Within r²SCAN, CaV2Ru3 (space group P4/mmm, tetragonal) is found to have a mean Bader basin volume (Ca) of 12.8 Å³, a mean Bader basin volume (V) of 9.3 Å³ and a mean Bader basin volume (Ru) of 20.4 Å³.
Within r²SCAN+U, RbPuF6 (space group R-3, rhombohedral) is found to have a formation energy of -3.37 eV per atom.
Within r²SCAN, HfPt4Cu3 (space group I4/mmm, tetragonal) (remark: metallic, and in good metals electrons carry most of the heat) is found to have a bulk over shear modulus of 2.98, a longitudinal sound speed of 4.29 km/s, a transverse sound speed of 2.07 km/s, a mean sound speed of 2.32 km/s, a Debye temperature of 284 K and a minimum lattice thermal conductivity of 0.79 W/(m K).
La2Au4GaGe3 (space group P-4m2, tetragonal) was studied in r²SCAN, where its theoretical band gap with spin-orbit coupling equals 0.00 eV.
Within r²SCAN, Y2SbH3 (space group C2/m) is found to have a nearest neighbours (Y–H) of 2.13 Å, a nearest neighbours (H–H) of 2.15 Å and a nearest neighbours (Y–Sb) of 3.10 Å.
Within r²SCAN+rVV10, CdSnSbAs (space group I212121, orthorhombic) is found to have a states at the Fermi level per eV per atom of its element (Cd 4d) of 0.00, a states at the Fermi level per eV per atom of its element (Sn 5s) of 0.00, a states at the Fermi level per eV per atom of its element (Sn 5p) of 0.00, a states at the Fermi level per eV per atom of its element (Sb 5s) of 0.00, a states at the Fermi level per eV per atom of its element (Sb 5p) of 0.004 and a states at the Fermi level per eV per atom of its element (As 4s) of 0.00.
Bi2ZnTiO6 (space group P4mm) was studied in r²SCAN+rVV10, where its volume equals 13.3 Å³ per atom.
NbMoS4 (space group Pm, monoclinic) was studied in HSE, where its sizes of the largest moments within atomic spheres (Mo) equals 0.36 μB.
NiFe2Br8 (space group C2/m, monoclinic) was studied in HSE, where its theoretical band gap equals 2.73 eV.
C10H8F3NO3S (space group P21, monoclinic) was studied in r²SCAN+rVV10, where its distance to the next valence band equals 0.00 eV.
Y3Pd2Au (space group Cmmm, orthorhombic) was studied in r²SCAN, where its mean Bader basin volume (Y) equals 15.6 Å³, its mean Bader basin volume (Pd) equals 27.7 Å³ and its mean Bader basin volume (Au) equals 29.8 Å³.
Within r²SCAN, NbMoIr2 (space group P4/mmm, tetragonal) is found to have a formation energy of -0.46 eV per atom.